Within DFT-r2SCAN, monoclinic LaScTa2O8 (space group #5) is found to have a lattice constant a of 6.971 Å, a lattice constant b of 11.01 Å, a lattice constant c of 5.035 Å, a density of 7.507 g/cm³, a mean distance to the nearest neighbour of 1.967 Å and a β of the conventional cell of 129.5 °.